Calculated properties

Within GGA-PBEsol, trigonal CsSnTlCl6 (cesium tin thallium chloride) in P312, trigonal (remark: doubtful) is found to have a hole conductivity effective mass (directional harmonic mean) of 8.442 mₑ.